DFT results

In3Ga2P3As2 in Imm2 was studied in HSE06, where its calculated minimum vertical band gap equals 1.401 eV. Within HSE06@PBE, gallium niobate (GaNbO4) in P21/c is found to have a calculated minimum vertical band gap of 4.280 eV.